Q: What does HISS give for the Mo_Pd defect in PdSe2 (palladium diselenide) [Pa-3] (site fraction 1/8)?
A: The density of states within about 0.4 eV of the Fermi level is 0.422 states/eV per atom.

Task: estimate the optB86b-vdW result for the C_N defect in AlGaNP [P-4m2] (site fraction 1/8).
Answer: density of states within about 0.4 eV of the Fermi level 0.189 states/eV per atom

Q: What does HSE06 hybrid DFT give for the W_Ti defect in Nb2PtTi [P4_2/mmc] (site fraction 1/8)?
A: The density of states within about 0.4 eV of the Fermi level is 0.618 states/eV per atom.

Task: estimate the DFT (PBEsol) result for the Lu_Nb defect in IrNb3 [Pm-3n] (8.33% Lu-doped).
Answer: density of states within about 0.4 eV of the Fermi level 0.707 states/eV per atom

Task: estimate the r2SCAN meta-GGA result for the N_C defect (site 3 of 4) in C4Si3Ta [P3m1] (site fraction 1/16) (remark: doubtful: the average over energy may be far from the value at the Fermi level itself, and can even change the other way).
Answer: density of states within about 0.4 eV of the Fermi level 0.271 states/eV per atom

Task: estimate the HSE06 hybrid DFT result for Y4Zn3In [R-3m].
Answer: density of states within about 0.4 eV of the Fermi level 0.583 states/eV per atom

Task: estimate the DFT (PBEsol) result for the Ce_La defect in BiLa2O2 [I4/mmm] (25% Ce-doped) (remark: doubtful: the average over energy may be far from the value at the Fermi level itself, and can even change the other way).
Answer: density of states within about 0.4 eV of the Fermi level 1.312 states/eV per atom

Q: What does LAK give for the neutral V_Pd defect (site 2 of 3) in Mg4NbPd5 [P4/mmm] (cell size N_atoms = 40)?
A: The density of states within about 0.4 eV of the Fermi level is 0.403 states/eV per atom.

Q: What does r2SCAN meta-GGA give for BiGd6O12 [R-3]?
A: The density of states within about 0.4 eV of the Fermi level is 0.247 states/eV per atom, the spin polarisation near the Fermi level is 93.67 % and the largest spin moment on one atom is 6.884 μB.

Task: estimate the DFT-LDA result for the neutral Sn_Sb defect in Ag2SbSnTe4 [P2/m] (cell size N_atoms = 32).
Answer: density of states within about 0.4 eV of the Fermi level 0.359 states/eV per atom

Task: estimate the GAM result for MnNiS4 [C2/m].
Answer: density of states within about 0.4 eV of the Fermi level 0.420 states/eV per atom, spin polarisation near the Fermi level -8.70 % and largest spin moment on one atom 3.153 μB

Q: What does HSE12 give for La2ScPdO6 [C2/m]?
A: The density of states within about 0.4 eV of the Fermi level is 0.234 states/eV per atom.